* OH-terminated amorphous SiO2 (4.1 OH nm⁻²), reaction O-H* + Hf(OtBu)4 → O-Hf(OtBu)3* + tBuOH (Hf(OtBu)4 = tetrakis(tert-butoxo)hafnium) at a full inhibitor layer of (dimethylamino)trimethylsilane (bound by SiMe3(NMe2) + H* → SiC3H9* + C2H7N; 2.8 per nm²), less one molecule per cell,, 1.45 nm² slab cell, gas phase at 10 Pa: transition-state theory on optB88-vdW//r2SCAN+rVV10 (remark: not checked against measurements; one patch of a glass that a learned potential made; the slab has a lower form; with estimated vibrations) common logarithm of the net per-site reaction rate in s⁻¹ at 150 °C, competition from other reactions ignored 2.1, common logarithm of the net per-site reaction rate in s⁻¹ at 250 °C, competition from other reactions ignored 0.5, common logarithm of the net per-site reaction rate in s⁻¹ at 350 °C, competition from other reactions ignored -0.6